Relaxed structures from a DFT study of Pt on Mo's site at the ⟨100⟩ edge dislocation in Mo (Im-3m)

They can include metastable forms and reference structures, such as a clean host or a free molecule. Learned potentials proposed many of the starting structures, and made any amorphous part.

The defect in the dipole's cell (Mo587Pt), relaxed in PBEsol with the first 380 atoms held:
588
Lattice="33.1361 0 0 0.0801 30.9729 2.2131 0 0 8.8525" pbc="T T T"
Mo 2.434 0.115 2.214
Mo 15.677 0.063 2.215
Mo 5.752 0.269 2.214
Mo 12.323 0.321 2.215
Mo 9.05 0.395 2.215
Mo 17.471 2.063 2.214
Mo 3.99 2.324 2.214
Mo 14.122 2.3 2.215
Mo 7.349 2.524 2.214
Mo 10.694 2.629 2.215
Mo 15.973 4.303 2.215
Mo 5.458 4.538 2.214
Mo 12.685 4.525 2.216
Mo 8.857 4.796 2.215
Mo 11.289 6.626 2.218
Mo 14.548 6.554 2.215
Mo 6.757 6.777 2.215
Mo 13.34 8.846 2.216
Mo 7.712 9.121 2.216
Mo 10.466 9.086 2.216
Mo 14.979 11.032 2.215
Mo 12.019 11.245 2.215
Mo 6.087 11.284 2.215
Mo 9.059 11.44 2.216
Mo 16.539 13.212 2.215
Mo 13.554 13.409 2.215
Mo 4.524 13.46 2.214
Mo 7.526 13.598 2.215
Mo 10.556 13.59 2.215
Mo 18.055 15.391 2.215
Mo 2.993 15.645 2.214
Mo 15.066 15.583 2.214
Mo 6.005 15.781 2.215
Mo 9.036 15.83 2.215
Mo 12.066 15.757 2.214
Mo 19.566 17.566 2.213
Mo 1.456 17.835 2.215
Mo 16.581 17.763 2.214
Mo 13.58 17.935 2.214
Mo 4.477 17.969 2.215
Mo 10.555 18.044 2.214
Mo 7.514 18.054 2.215
Mo 24.062 19.534 2.213
Mo 21.101 19.73 2.213
Mo 27.034 19.691 2.214
Mo 18.141 19.942 2.214
Mo 30.007 19.87 2.215
Mo 33.016 20.023 2.215
Mo 15.141 20.119 2.214
Mo 2.918 20.157 2.215
Mo 12.102 20.246 2.214
Mo 5.977 20.26 2.215
Mo 9.043 20.297 2.214
Mo 22.655 21.888 2.212
Mo 25.409 21.853 2.213
Mo 28.334 22.049 2.214
Mo 19.781 22.128 2.212
Mo 31.36 22.201 2.214
Mo 1.3 22.333 2.214
Mo 16.776 22.287 2.213
Mo 4.4 22.446 2.214
Mo 13.705 22.431 2.213
Mo 7.506 22.517 2.214
Mo 10.61 22.515 2.213
Mo 26.363 24.197 2.214
Mo 21.832 24.349 2.211
Mo 18.573 24.421 2.213
Mo 29.548 24.352 2.214
Mo 32.73 24.48 2.214
Mo 2.761 24.602 2.214
Mo 15.397 24.58 2.213
Mo 5.925 24.702 2.214
Mo 9.081 24.747 2.214
Mo 12.236 24.702 2.214
Mo 24.264 26.178 2.214
Mo 20.435 26.449 2.213
Mo 27.663 26.436 2.214
Mo 30.955 26.588 2.214
Mo 1.064 26.721 2.214
Mo 17.148 26.671 2.214
Mo 4.29 26.847 2.214
Mo 13.915 26.841 2.214
Mo 7.504 26.938 2.214
Mo 10.705 26.945 2.214
Mo 22.427 28.345 2.214
Mo 25.771 28.451 2.214
Mo 29.13 28.65 2.214
Mo 18.998 28.674 2.214
Mo 32.45 28.802 2.214
Mo 2.599 28.945 2.214
Mo 15.65 28.911 2.214
Mo 5.874 29.08 2.214
Mo 12.366 29.101 2.214
Mo 9.124 29.161 2.214
Mo 20.797 30.653 2.214
Mo 17.444 30.911 2.214
Mo 4.091 0.192 4.427
Mo 13.983 0.196 4.428
Mo 7.407 0.346 4.428
Mo 10.68 0.395 4.428
Mo 15.801 2.174 4.428
Mo 5.661 2.414 4.427
Mo 12.339 2.514 4.428
Mo 9 2.595 4.428
Mo 14.342 4.405 4.428
Mo 7.144 4.661 4.428
Mo 10.455 4.899 4.429
Mo 16.128 6.475 4.428
Mo 12.932 6.615 4.43
Mo 5.148 6.69 4.428
Mo 8.415 6.878 4.427
Mo 14.824 8.769 4.429
Mo 11.86 8.926 4.429
Mo 6.259 9.002 4.428
Mo 9.098 9.301 4.43
Mo 16.474 10.94 4.428
Mo 13.495 11.123 4.428
Mo 4.602 11.191 4.428
Mo 7.555 11.398 4.428
Mo 10.557 11.389 4.429
Mo 15.046 13.31 4.428
Mo 6.022 13.54 4.428
Mo 12.062 13.508 4.428
Mo 9.043 13.622 4.428
Mo 16.56 15.487 4.427
Mo 4.498 15.715 4.428
Mo 13.567 15.676 4.427
Mo 7.518 15.821 4.428
Mo 10.553 15.811 4.428
Mo 21.059 17.467 4.427
Mo 18.075 17.664 4.427
Mo 33.089 17.759 4.428
Mo 2.965 17.906 4.428
Mo 15.084 17.856 4.427
Mo 5.994 18.022 4.428
Mo 12.071 18.002 4.427
Mo 9.035 18.062 4.428
Mo 22.563 19.585 4.426
Mo 25.565 19.577 4.427
Mo 28.519 19.783 4.427
Mo 19.626 19.851 4.427
Mo 31.508 19.949 4.428
Mo 16.647 20.034 4.427
Mo 1.396 20.094 4.428
Mo 4.446 20.214 4.428
Mo 13.624 20.189 4.427
Mo 7.51 20.289 4.427
Mo 10.575 20.283 4.427
Mo 24.022 21.673 4.425
Mo 21.261 22.048 4.425
Mo 26.861 21.973 4.427
Mo 29.839 22.131 4.427
Mo 18.297 22.206 4.426
Mo 32.895 22.269 4.428
Mo 2.85 22.392 4.428
Mo 15.249 22.365 4.427
Mo 5.954 22.488 4.427
Mo 9.06 22.527 4.427
Mo 12.161 22.481 4.427
Mo 24.705 24.096 4.428
Mo 27.972 24.284 4.427
Mo 20.189 24.36 4.425
Mo 31.15 24.417 4.427
Mo 1.182 24.542 4.427
Mo 16.993 24.499 4.427
Mo 13.82 24.648 4.426
Mo 4.346 24.657 4.427
Mo 7.506 24.734 4.427
Mo 10.661 24.736 4.427
Mo 22.665 26.076 4.426
Mo 25.977 26.314 4.427
Mo 29.329 26.518 4.427
Mo 18.779 26.569 4.427
Mo 32.583 26.655 4.427
Mo 2.68 26.786 4.427
Mo 15.537 26.76 4.427
Mo 5.898 26.898 4.427
Mo 12.31 26.905 4.427
Mo 9.107 26.956 4.427
Mo 24.12 28.38 4.427
Mo 20.781 28.46 4.426
Mo 27.459 28.56 4.428
Mo 30.798 28.727 4.428
Mo 17.319 28.801 4.427
Mo 0.96 28.874 4.427
Mo 4.24 29.016 4.427
Mo 14.005 29.014 4.428
Mo 7.503 29.132 4.427
Mo 10.745 29.151 4.428
Mo 19.138 30.778 4.427
Mo 2.434 0.115 6.641
Mo 15.677 0.063 6.641
Mo 5.753 0.269 6.64
Mo 12.323 0.321 6.641
Mo 9.05 0.395 6.641
Mo 17.471 2.063 6.641
Mo 3.99 2.324 6.64
Mo 14.122 2.3 6.641
Mo 7.349 2.524 6.641
Mo 10.694 2.629 6.641
Mo 15.973 4.303 6.641
Mo 5.458 4.538 6.64
Mo 12.685 4.525 6.642
Mo 8.857 4.797 6.641
Mo 11.289 6.626 6.643
Mo 14.548 6.554 6.642
Mo 6.757 6.777 6.641
Mo 13.34 8.846 6.643
Mo 7.712 9.121 6.642
Mo 10.466 9.086 6.643
Mo 14.979 11.032 6.641
Mo 12.019 11.245 6.641
Mo 6.087 11.284 6.641
Mo 9.059 11.44 6.642
Mo 16.539 13.212 6.641
Mo 13.554 13.409 6.641
Mo 4.524 13.46 6.64
Mo 7.526 13.598 6.641
Mo 10.556 13.59 6.641
Mo 18.055 15.391 6.641
Mo 2.993 15.645 6.641
Mo 15.066 15.583 6.64
Mo 6.005 15.781 6.641
Mo 9.036 15.83 6.641
Mo 12.066 15.757 6.641
Mo 19.566 17.566 6.64
Mo 1.456 17.835 6.641
Mo 16.581 17.763 6.64
Mo 13.58 17.935 6.64
Mo 4.477 17.969 6.641
Mo 10.555 18.044 6.64
Mo 7.514 18.054 6.641
Mo 24.062 19.534 6.639
Mo 21.101 19.73 6.64
Mo 27.034 19.691 6.64
Mo 18.141 19.942 6.64
Mo 30.007 19.87 6.641
Mo 33.016 20.023 6.641
Mo 15.141 20.119 6.64
Mo 2.918 20.157 6.641
Mo 12.102 20.246 6.64
Mo 5.977 20.26 6.641
Mo 9.043 20.297 6.64
Mo 22.655 21.888 6.638
Mo 25.409 21.853 6.639
Mo 28.334 22.049 6.641
Mo 19.781 22.128 6.638
Mo 31.36 22.201 6.641
Mo 1.3 22.333 6.641
Mo 16.776 22.287 6.639
Mo 4.4 22.446 6.641
Mo 13.705 22.431 6.64
Mo 7.506 22.517 6.64
Mo 10.61 22.515 6.64
Mo 26.363 24.197 6.64
Mo 21.832 24.348 6.638
Mo 18.573 24.421 6.639
Mo 29.548 24.352 6.64
Mo 32.73 24.48 6.64
Mo 2.761 24.602 6.641
Mo 15.397 24.58 6.64
Mo 5.925 24.702 6.64
Mo 9.081 24.747 6.64
Mo 12.236 24.702 6.64
Mo 24.264 26.178 6.64
Mo 20.435 26.449 6.639
Mo 27.662 26.436 6.641
Mo 30.955 26.588 6.64
Mo 1.064 26.721 6.64
Mo 17.148 26.671 6.64
Mo 4.29 26.847 6.64
Mo 13.915 26.841 6.64
Mo 7.504 26.938 6.64
Mo 10.705 26.945 6.64
Mo 22.427 28.345 6.64
Mo 25.771 28.451 6.64
Mo 29.13 28.65 6.641
Mo 18.998 28.674 6.64
Mo 32.45 28.802 6.641
Mo 2.599 28.945 6.64
Mo 15.65 28.911 6.64
Mo 5.874 29.08 6.64
Mo 12.366 29.101 6.641
Mo 9.124 29.161 6.64
Mo 20.797 30.653 6.64
Mo 17.444 30.911 6.64
Mo 4.091 0.192 8.854
Mo 13.983 0.196 8.854
Mo 7.407 0.346 8.854
Mo 10.68 0.395 8.855
Mo 15.801 2.174 8.855
Mo 5.661 2.414 8.854
Mo 12.339 2.514 8.855
Mo 9 2.595 8.855
Mo 14.341 4.405 8.855
Mo 7.144 4.661 8.855
Mo 10.456 4.897 8.856
Mo 16.128 6.475 8.855
Mo 12.932 6.615 8.857
Mo 5.148 6.69 8.855
Mo 8.415 6.878 8.854
Mo 14.824 8.769 8.856
Mo 11.86 8.926 8.856
Mo 6.259 9.002 8.855
Mo 9.098 9.301 8.856
Mo 16.474 10.94 8.855
Mo 13.495 11.123 8.855
Mo 4.602 11.192 8.854
Mo 7.555 11.398 8.854
Mo 10.557 11.389 8.855
Mo 15.046 13.31 8.855
Mo 6.022 13.54 8.855
Mo 12.062 13.508 8.855
Mo 9.043 13.622 8.855
Mo 16.56 15.487 8.854
Mo 4.498 15.715 8.855
Mo 13.567 15.676 8.854
Mo 7.518 15.821 8.855
Mo 10.553 15.811 8.854
Mo 21.059 17.467 8.853
Mo 18.075 17.664 8.854
Mo 33.089 17.759 8.855
Mo 2.965 17.906 8.854
Mo 15.084 17.856 8.854
Mo 5.994 18.022 8.855
Mo 12.071 18.002 8.854
Mo 9.035 18.062 8.854
Mo 22.563 19.585 8.853
Mo 25.565 19.577 8.854
Mo 28.519 19.783 8.854
Mo 19.626 19.851 8.853
Mo 31.508 19.949 8.854
Mo 16.647 20.034 8.854
Mo 1.396 20.094 8.855
Mo 4.446 20.214 8.854
Mo 13.624 20.189 8.854
Mo 7.51 20.289 8.854
Mo 10.575 20.283 8.854
Mo 24.022 21.673 8.852
Mo 21.261 22.048 8.852
Mo 26.862 21.973 8.853
Mo 29.839 22.131 8.854
Mo 18.297 22.206 8.853
Mo 32.895 22.269 8.854
Mo 2.85 22.392 8.854
Mo 15.249 22.365 8.853
Mo 5.954 22.488 8.854
Mo 9.06 22.527 8.854
Mo 12.161 22.481 8.854
Mo 24.705 24.096 8.854
Mo 27.972 24.284 8.854
Mo 20.189 24.36 8.852
Mo 31.15 24.417 8.854
Mo 1.182 24.542 8.854
Mo 16.992 24.499 8.854
Mo 13.82 24.648 8.853
Mo 4.346 24.657 8.854
Mo 7.506 24.734 8.854
Mo 10.661 24.736 8.853
Mo 22.666 26.076 8.853
Mo 25.977 26.314 8.854
Mo 29.329 26.518 8.854
Mo 18.779 26.569 8.853
Mo 32.583 26.655 8.854
Mo 2.68 26.786 8.854
Mo 15.537 26.76 8.854
Mo 5.898 26.898 8.854
Mo 12.31 26.905 8.854
Mo 9.107 26.956 8.854
Mo 24.121 28.38 8.854
Mo 20.781 28.46 8.853
Mo 27.459 28.56 8.855
Mo 30.798 28.727 8.854
Mo 17.319 28.801 8.854
Mo 0.96 28.874 8.854
Mo 4.24 29.016 8.854
Mo 14.005 29.014 8.854
Mo 7.503 29.132 8.854
Mo 10.745 29.151 8.854
Mo 19.138 30.778 8.854
Mo 23.997 1.813 2.213
Mo 20.753 1.872 2.214
Mo 27.247 1.898 2.211
Mo 30.522 2.027 2.213
Mo 0.672 2.171 2.214
Mo 22.417 4.031 2.215
Mo 25.618 4.036 2.213
Mo 19.206 4.133 2.215
Mo 28.829 4.126 2.212
Mo 32.056 4.254 2.213
Mo 2.166 4.386 2.214
Mo 24.037 6.225 2.217
Mo 20.884 6.273 2.217
Mo 17.724 6.395 2.215
Mo 30.363 6.37 2.215
Mo 0.392 6.494 2.216
Mo 3.573 6.623 2.214
Mo 19.416 8.543 2.217
Mo 22.512 8.46 2.22
Mo 25.586 8.458 2.163
Mo 28.75 8.527 2.164
Mo 31.82 8.642 2.218
Mo 16.345 8.687 2.217
Mo 1.761 8.773 2.215
Mo 4.787 8.926 2.216
Mo 21.019 10.728 2.217
Mo 24.079 10.681 2.215
Mo 27.143 10.681 2.246
Mo 30.201 10.82 2.214
Mo 17.981 10.855 2.215
Mo 0.104 10.951 2.216
Mo 3.113 11.104 2.214
Mo 22.568 12.929 2.214
Mo 25.609 12.922 2.213
Mo 19.541 13.039 2.215
Mo 28.642 13.005 2.214
Mo 31.663 13.137 2.214
Mo 1.531 13.295 2.214
Mo 24.084 15.145 2.214
Mo 21.054 15.219 2.214
Mo 27.115 15.192 2.211
Mo 30.128 15.331 2.215
Mo 33.129 15.487 2.214
Mo 22.564 17.385 2.213
Mo 25.594 17.376 2.214
Mo 28.596 17.515 2.215
Mo 31.589 17.68 2.214
Mo 24.073 30.581 2.214
Mo 27.368 30.706 2.215
Mo 30.685 30.859 2.214
Mo 27.197 6.31 2.257
Mo 0.777 0.038 4.427
Mo 22.374 1.822 4.428
Mo 25.619 1.844 4.428
Mo 19.114 1.961 4.427
Mo 28.879 1.96 4.428
Mo 32.163 2.099 4.427
Mo 2.324 2.247 4.427
Mo 24.002 4.002 4.428
Mo 20.811 4.068 4.428
Mo 27.222 4.073 4.428
Mo 17.584 4.215 4.428
Mo 30.454 4.172 4.428
Mo 0.539 4.318 4.428
Mo 3.791 4.457 4.427
Mo 22.46 6.239 4.429
Mo 25.581 6.192 4.429
Mo 19.302 6.327 4.429
Mo 28.817 6.264 4.429
Mo 31.94 6.432 4.428
Mo 1.97 6.558 4.427
Mo 20.984 8.493 4.429
Mo 24.125 8.452 4.428
Pt 27.167 8.465 4.425
Mo 17.878 8.61 4.428
Mo 30.209 8.581 4.428
Mo 0.202 8.705 4.428
Mo 3.275 8.845 4.428
Mo 22.549 10.693 4.428
Mo 25.588 10.733 4.428
Mo 19.497 10.784 4.428
Mo 28.693 10.803 4.428
Mo 31.721 10.882 4.427
Mo 1.612 11.024 4.427
Mo 24.077 12.929 4.427
Mo 21.048 12.973 4.428
Mo 27.128 12.96 4.427
Mo 18.036 13.117 4.428
Mo 30.164 13.085 4.428
Mo 0.033 13.216 4.427
Mo 3.028 13.376 4.427
Mo 22.566 15.165 4.427
Mo 25.603 15.153 4.427
Mo 19.552 15.298 4.428
Mo 28.621 15.259 4.427
Mo 31.629 15.409 4.428
Mo 1.493 15.567 4.427
Mo 24.077 17.353 4.427
Mo 27.098 17.434 4.427
Mo 30.093 17.596 4.428
Mo 22.441 30.578 4.427
Mo 25.714 30.628 4.428
Mo 29.028 30.782 4.428
Mo 32.343 30.935 4.427
Mo 23.997 1.813 6.642
Mo 20.753 1.872 6.641
Mo 27.247 1.899 6.645
Mo 30.522 2.027 6.642
Mo 0.672 2.171 6.641
Mo 22.417 4.031 6.642
Mo 25.618 4.035 6.644
Mo 19.206 4.133 6.641
Mo 28.829 4.126 6.644
Mo 32.056 4.254 6.642
Mo 2.166 4.386 6.64
Mo 24.037 6.226 6.641
Mo 20.884 6.273 6.64
Mo 27.197 6.309 6.601
Mo 17.724 6.395 6.642
Mo 30.362 6.37 6.64
Mo 0.391 6.494 6.64
Mo 3.572 6.623 6.641
Mo 19.416 8.543 6.641
Mo 22.512 8.46 6.639
Mo 31.82 8.642 6.637
Mo 16.345 8.687 6.641
Mo 1.761 8.773 6.639
Mo 4.787 8.926 6.639
Mo 21.018 10.728 6.639
Mo 24.079 10.68 6.641
Mo 27.143 10.681 6.609
Mo 30.201 10.82 6.641
Mo 17.98 10.855 6.642
Mo 0.104 10.951 6.638
Mo 3.113 11.104 6.641
Mo 22.567 12.929 6.641
Mo 25.609 12.922 6.642
Mo 19.541 13.039 6.641
Mo 28.642 13.006 6.641
Mo 31.663 13.137 6.641
Mo 1.531 13.295 6.641
Mo 24.084 15.145 6.641
Mo 21.054 15.218 6.641
Mo 27.115 15.193 6.643
Mo 30.128 15.33 6.641
Mo 33.129 15.488 6.641
Mo 22.565 17.385 6.641
Mo 25.594 17.376 6.64
Mo 28.596 17.515 6.641
Mo 31.589 17.68 6.642
Mo 24.07 30.579 6.641
Mo 27.368 30.706 6.641
Mo 30.687 30.857 6.641
Mo 25.588 8.458 6.693
Mo 28.749 8.527 6.692
Mo 0.778 0.037 8.854
Mo 22.375 1.823 8.854
Mo 25.618 1.842 8.854
Mo 19.115 1.961 8.854
Mo 28.88 1.958 8.854
Mo 32.162 2.1 8.854
Mo 2.324 2.247 8.853
Mo 24.015 4.018 8.855
Mo 20.81 4.069 8.854
Mo 27.223 4.104 8.854
Mo 17.583 4.214 8.854
Mo 30.44 4.188 8.854
Mo 0.539 4.319 8.854
Mo 3.793 4.456 8.854
Mo 22.463 6.24 8.855
Mo 25.618 6.239 8.855
Mo 19.302 6.326 8.855
Mo 28.772 6.313 8.855
Mo 31.936 6.433 8.854
Mo 1.97 6.558 8.853
Mo 24.041 8.447 8.855
Mo 20.956 8.493 8.855
Mo 27.167 8.485 8.855
Mo 17.872 8.609 8.855
Mo 30.291 8.583 8.854
Mo 0.229 8.706 8.854
Mo 3.281 8.844 8.854
Mo 22.549 10.691 8.854
Mo 25.614 10.689 8.854
Mo 19.498 10.786 8.855
Mo 28.673 10.762 8.854
Mo 31.722 10.879 8.854
Mo 1.612 11.026 8.854
Mo 24.086 12.913 8.854
Mo 27.127 12.93 8.854
Mo 21.05 12.973 8.854
Mo 18.036 13.118 8.854
Mo 30.155 13.069 8.854
Mo 33.167 13.215 8.854
Mo 3.027 13.378 8.853
Mo 22.567 15.164 8.854
Mo 25.604 15.152 8.853
Mo 19.553 15.299 8.854
Mo 28.622 15.259 8.854
Mo 31.628 15.408 8.854
Mo 1.493 15.567 8.854
Mo 24.078 17.351 8.853
Mo 27.098 17.434 8.853
Mo 30.092 17.595 8.855
Mo 22.441 30.578 8.854
Mo 25.714 30.628 8.853
Mo 29.028 30.782 8.854
Mo 32.343 30.935 8.855

The defect in the perfect supercell (Mo251Pt), relaxed in PBEsol with the first 46 atoms held:
252
Lattice="21.9088 0 0 10.9544 19.9182 0 0 0 8.8525" pbc="T T T"
Mo 10.954 2.213 0
Mo 10.954 6.639 0
Mo 6.26 8.853 0
Mo 9.39 8.853 0
Mo 12.519 8.853 0
Mo 15.649 8.853 0
Mo 20.344 11.066 0
Mo 23.474 11.066 0
Mo 21.909 13.279 0
Mo 21.909 17.705 0
Mo 10.954 0 2.213
Mo 10.954 4.426 2.213
Mo 9.39 6.639 2.213
Mo 12.519 6.639 2.213
Mo 7.825 8.853 2.213
Mo 10.954 8.853 2.213
Mo 14.084 8.853 2.213
Mo 18.779 11.066 2.213
Mo 21.909 11.066 2.213
Mo 25.039 11.066 2.213
Mo 20.344 13.279 2.213
Mo 23.474 13.279 2.213
Mo 21.909 15.492 2.213
Mo 10.954 2.213 4.426
Mo 10.954 6.639 4.426
Mo 6.26 8.853 4.426
Mo 9.39 8.853 4.426
Mo 12.519 8.853 4.426
Mo 15.649 8.853 4.426
Mo 20.344 11.066 4.426
Mo 23.474 11.066 4.426
Mo 21.909 13.279 4.426
Mo 21.909 17.705 4.426
Mo 10.954 0 6.639
Mo 10.954 4.426 6.639
Mo 9.39 6.639 6.639
Mo 12.519 6.639 6.639
Mo 7.825 8.853 6.639
Mo 10.954 8.853 6.639
Mo 14.084 8.853 6.639
Mo 18.779 11.066 6.639
Mo 21.909 11.066 6.639
Mo 25.039 11.066 6.639
Mo 20.344 13.279 6.639
Mo 23.474 13.279 6.639
Mo 21.909 15.492 6.639
Mo 6.24 0.001 0
Mo 9.386 0 0
Mo 12.522 0 -0.001
Mo 15.668 0.001 -0.001
Mo 18.833 0 -0.001
Mo 7.825 2.213 -0.001
Mo 14.084 2.212 0
Mo 17.214 2.213 0
Mo 1.599 2.262 0
Mo 20.311 2.26 0
Mo 3.14 4.443 -0.001
Mo 6.261 4.429 0
Mo 9.39 4.426 0
Mo 12.519 4.426 0
Mo 15.648 4.428 -0.001
Mo 18.769 4.443 0
Mo 4.696 6.642 0
Mo 7.826 6.64 -0.001
Mo 14.083 6.639 -0.001
Mo 17.212 6.641 0
Mo 23.471 6.638 0
Mo 18.779 8.854 -0.001
Mo 21.909 8.853 -0.001
Mo 25.039 8.854 -0.001
Mo 7.824 11.066 0
Mo 10.954 11.067 0
Mo 14.084 11.065 0
Mo 17.213 11.066 -0.001
Mo 26.604 11.068 0
Mo 12.518 13.283 0
Mo 15.65 13.278 -0.001
Mo 18.78 13.279 0
Mo 25.038 13.279 0
Mo 10.954 15.491 0
Mo 17.215 15.491 0
Mo 20.344 15.493 0
Mo 23.473 15.493 0
Mo 29.724 15.477 -0.001
Mo 12.554 17.661 0
Mo 18.779 17.707 -0.001
Mo 25.038 17.706 0
Mo 28.167 17.705 0
Mo 31.264 17.657 -0.001
Mo 4.696 0.001 2.208
Mo 7.825 0.001 2.212
Mo 14.084 0 2.213
Mo 17.213 0 2.21
Mo 3.133 2.217 2.212
Mo 6.261 2.214 2.211
Mo 9.389 2.213 2.213
Mo 12.519 2.213 2.213
Mo 15.648 2.214 2.211
Mo 18.777 2.217 2.213
Mo 21.91 2.174 2.173
Mo 4.694 4.426 2.214
Mo 7.825 4.427 2.213
Mo 14.085 4.427 2.212
Mo 17.215 4.426 2.213
Mo 20.346 4.427 2.215
Mo 23.472 4.427 2.216
Mo 6.261 6.642 2.213
Mo 15.648 6.641 2.213
Mo 18.779 6.641 2.213
Mo 21.908 6.638 2.215
Mo 25.039 6.641 2.213
Mo 17.215 8.853 2.213
Mo 20.345 8.852 2.212
Mo 23.474 8.853 2.212
Mo 26.604 8.855 2.214
Mo 6.26 11.065 2.213
Mo 9.39 11.067 2.213
Mo 12.518 11.068 2.213
Mo 15.649 11.066 2.214
Mo 7.825 13.28 2.213
Mo 10.955 13.283 2.216
Mo 14.085 13.279 2.212
Mo 17.215 13.278 2.213
Mo 26.603 13.279 2.213
Mo 9.391 15.492 2.216
Mo 12.517 15.494 2.216
Mo 15.647 15.494 2.213
Mo 18.779 15.493 2.212
Mo 25.038 15.492 2.212
Mo 28.169 15.494 2.213
Mo 10.953 17.746 2.172
Mo 14.086 17.704 2.212
Mo 17.215 17.706 2.211
Mo 20.343 17.705 2.213
Mo 23.473 17.705 2.214
Mo 26.602 17.706 2.211
Mo 29.732 17.703 2.212
Mo 1.595 0.002 2.259
Mo 20.311 0.001 2.263
Mo 0 0.001 4.426
Mo 3.151 0.001 4.423
Mo 6.263 0 4.426
Mo 9.39 0 4.425
Mo 12.518 0.001 4.426
Mo 15.645 0.001 4.426
Mo 18.757 0.001 4.426
Mo 1.563 2.216 4.426
Mo 4.693 2.213 4.425
Mo 7.824 2.214 4.427
Mo 14.085 2.213 4.426
Mo 17.218 2.213 4.426
Mo 20.348 2.217 4.425
Mo 3.129 4.428 4.426
Mo 6.26 4.428 4.425
Mo 9.39 4.427 4.426
Mo 12.519 4.427 4.426
Mo 15.648 4.428 4.426
Mo 18.78 4.428 4.426
Mo 21.909 4.402 4.425
Mo 4.695 6.641 4.426
Mo 7.825 6.64 4.426
Mo 14.084 6.64 4.426
Mo 17.214 6.64 4.426
Mo 20.345 6.639 4.426
Mo 23.473 6.64 4.425
Mo 18.779 8.853 4.426
Mo 21.908 8.853 4.426
Mo 25.038 8.852 4.426
Mo 7.826 11.068 4.426
Mo 10.955 11.067 4.426
Mo 14.083 11.067 4.426
Mo 17.213 11.067 4.426
Mo 26.605 11.068 4.426
Mo 9.391 13.28 4.426
Mo 12.518 13.281 4.426
Mo 15.648 13.28 4.426
Mo 18.779 13.279 4.426
Mo 25.038 13.279 4.426
Mo 28.168 13.279 4.426
Mo 10.955 15.519 4.426
Mo 14.083 15.492 4.425
Mo 17.215 15.492 4.425
Mo 20.344 15.492 4.426
Mo 23.473 15.491 4.426
Mo 26.603 15.492 4.426
Mo 29.735 15.492 4.426
Mo 12.516 17.704 4.426
Mo 15.646 17.706 4.425
Mo 18.778 17.706 4.426
Mo 25.039 17.705 4.425
Mo 28.171 17.707 4.426
Mo 31.3 17.704 4.425
Mo 1.599 0.002 6.588
Mo 4.696 0.001 6.641
Mo 7.825 0.001 6.639
Mo 14.083 0 6.64
Mo 17.212 0 6.643
Mo 20.312 0.001 6.59
Mo 3.132 2.217 6.638
Mo 6.261 2.214 6.641
Mo 9.39 2.213 6.638
Mo 12.52 2.213 6.639
Mo 15.648 2.214 6.64
Mo 18.777 2.216 6.639
Mo 4.695 4.426 6.639
Mo 7.825 4.427 6.64
Mo 14.084 4.426 6.639
Mo 17.216 4.425 6.639
Mo 20.347 4.425 6.636
Mo 23.473 4.427 6.636
Mo 6.261 6.641 6.639
Mo 15.648 6.641 6.639
Mo 18.778 6.641 6.639
Mo 21.908 6.637 6.636
Mo 25.039 6.64 6.639
Mo 17.214 8.853 6.638
Mo 20.345 8.852 6.639
Mo 23.473 8.852 6.639
Mo 26.604 8.855 6.639
Mo 6.26 11.065 6.638
Mo 9.39 11.067 6.64
Mo 12.518 11.068 6.64
Mo 15.648 11.066 6.638
Mo 7.825 13.279 6.639
Mo 10.955 13.283 6.636
Mo 14.084 13.278 6.639
Mo 17.215 13.278 6.638
Mo 26.603 13.278 6.638
Mo 9.391 15.493 6.636
Mo 12.517 15.494 6.636
Mo 15.648 15.494 6.638
Mo 18.779 15.492 6.64
Mo 25.038 15.492 6.639
Mo 28.169 15.494 6.638
Mo 14.086 17.704 6.638
Mo 17.215 17.705 6.64
Mo 20.344 17.705 6.639
Mo 23.474 17.705 6.638
Mo 26.603 17.706 6.641
Mo 29.731 17.703 6.638
Mo 21.91 2.174 6.678
Mo 10.954 17.747 6.678
Pt -0.002 -0.001 8.847
Mo 3.076 0.002 8.851
Mo 4.696 2.215 8.851
Mo 21.909 4.429 8.852
Mo 20.345 6.638 8.852
Mo 9.392 13.282 8.852
Mo 28.168 13.278 8.851
Mo 14.094 15.476 8.852
Mo 26.602 15.491 8.851
Mo 15.65 17.707 8.851
